Computed values

Compound, Space group, Theory, Unscreened Drude ħω_p [eV], "Minimum principal-axis bare plasma energy ħω_p,min [eV]", Quasi-static Q_LSPR (−ε1/ε2) at 633 nm, Solar energy absorption of an opaque layer [%], Light transmittance τv of a 10 nm layer [%], Hyperbolic bandwidth [eV]
Cu₂Au₈Al₃ intermetallic, "Cmmm, No. 65", r²SCAN, 6.55, 5.34, 1.9, 19, 32, 0.00